1. cubic Mg3As2P4 (P-43m): WC heat of formation -0.07 eV per atom
2. trigonal In2GaP2Sb (P3m1), (11-20) surface plane, film 8.5 angstroms in thickness: GGA-PBE EA 3.95 eV